Simulation summary

According to r2SCAN+rVV10, melt-quenched amorphous Ta$_{0.87}$Zr$_{0.13}$O$_{2.435}$ (remark: a learned potential made the glass) has a density (d) of 7.261 g/cc, an average bond length d$_{avg}$ of 1.978 Å and an energy of formation ΔE$_f$ of -3.09 eV/atom. At the r2SCAN+rVV10 level, melt-quenched amorphous Zr$_{0.5}$Ti$_{0.45}$Ba$_{0.05}$O$_{1.95}$ (remark: a learned potential made the glass) shows a density (d) of 4.797 g/cc, an E of 110 GPa, an average cation coordination of 6.30, an average bond length d$_{avg}$ of 2.114 Å and an energy of formation ΔE$_f$ of -3.49 eV/atom. At the r2SCAN+rVV10 level, melt-quenched amorphous Ge$_{15}$P$_{15}$Se$_{35}$Te$_{35}$ (remark: a learned potential made the glass) shows a density (d) of 4.586 g/cc, an E of 16.5 GPa, an average number of nearest neighbors per atom of 2.48, an average bond length d$_{avg}$ of 2.478 Å and an energy of formation ΔE$_f$ of -0.00620 eV/atom. At the a learned potential level, melt-quenched amorphous La$_{0.42}$Si$_{0.39}$Al$_{0.19}$O$_{1.695}$ shows a mass per unit volume of 4.311 g/cc, an atomic density of 68.92 atoms/nm³ and a mean coordination of the cations of 5.394. At the r2SCAN+rVV10 level, melt-quenched amorphous Ti$_{0.56}$Bi$_{0.44}$O$_{1.78}$ (remark: a learned potential made the glass) shows a density (d) of 6.482 g/cc, an E of 85.4 GPa, an average cation coordination of 5.71, an average bond length d$_{avg}$ of 2.124 Å and an energy of formation ΔE$_f$ of -2.54 eV/atom. According to r2SCAN+rVV10, melt-quenched amorphous Ge$_{36}$S$_{50}$Te$_{14}$ (remark: a learned potential made the glass) has a density (d) of 3.525 g/cc, an E of 19.5 GPa, an average number of nearest neighbors per atom of 2.71, an average bond length d$_{avg}$ of 2.333 Å and an energy of formation ΔE$_f$ of -0.197 eV/atom. According to r2SCAN+rVV10, melt-quenched amorphous Zn$_{0.8}$Al$_{0.2}$O$_{1.1}$ (remark: a learned potential made the glass) has a density (d) of 4.965 g/cc, an E of 94.5 GPa, an average cation coordination of 4.14, an average bond length d$_{avg}$ of 1.939 Å and an energy of formation ΔE$_f$ of -1.93 eV/atom. According to DFT (r2SCAN), amorphous Co46Fe29B20Ta5 (remark: a learned potential made the glass) has a density (d) of 8.705 g/cc, an average number of nearest neighbors per atom of 12.3, an average bond length d$_{avg}$ of 2.465 Å and an energy of formation ΔE$_f$ of -0.00422 eV/atom. According to DFT (r2SCAN), amorphous W55B40Ta5 (remark: a learned potential made the glass) has a density (d) of 15.50 g/cc, an average number of nearest neighbors per atom of 11.3, an average bond length d$_{avg}$ of 2.584 Å and an energy of formation ΔE$_f$ of 0.00188 eV/atom. At the r2SCAN+rVV10 level, amorphous Ta$_{0.31}$Nb$_{0.3}$Ti$_{0.28}$Hf$_{0.11}$O$_{2.31}$ (remark: a learned potential made the glass) shows a density (d) of 5.851 g/cc, an E of 92.4 GPa, an average cation coordination of 5.69, an average bond length d$_{avg}$ of 1.971 Å and an energy of formation ΔE$_f$ of -3.10 eV/atom. At the r2SCAN+rVV10 level, melt-quenched amorphous Ag$_{15}$Se$_{60}$Te$_{25}$ (remark: a learned potential made the glass) shows a density (d) of 5.581 g/cc, an E of 22.1 GPa, an average number of nearest neighbors per atom of 2.94, an average bond length d$_{avg}$ of 2.635 Å and an energy of formation ΔE$_f$ of 0.0648 eV/atom. According to r2SCAN+rVV10, melt-quenched amorphous Ge$_{33}$Te$_{67}$ (remark: a learned potential made the glass) has a density (d) of 5.430 g/cc, an E of 22.8 GPa, an average number of nearest neighbors per atom of 2.72, an average bond length d$_{avg}$ of 2.681 Å and an energy of formation ΔE$_f$ of 0.0559 eV/atom.